Cd4ZnSe3S2 in Cm
functional: MS2
remark: doubtful: it includes the strain energy of another functional's geometry
formation energy referenced to the Cm phases of Cd₄ZnS₅ and Cd₄ZnSe₅: 7.948 meV per atom